| Formula | Symmetry | System | Method | E_vac − EF [eV] |
|---|---|---|---|---|
| Co | - | (0001) film, about 14 Å thick | vdW-DF-C09 | 4.88 |
| LuHf2Zr | P-6m2 | (11-20) surface, 6.4 Å film | PBEsol | 3.19 |